LiYNiSn (space group F-43m) was studied in PET-OMat-S (machine-learned potential), where its bulk modulus K equals 82 GPa.
Within PET-OMat-S (machine-learned potential), CoNi4Ru3 intermetallic (space group Cmm2, No. 35) is found to have a bulk modulus K of 211 GPa.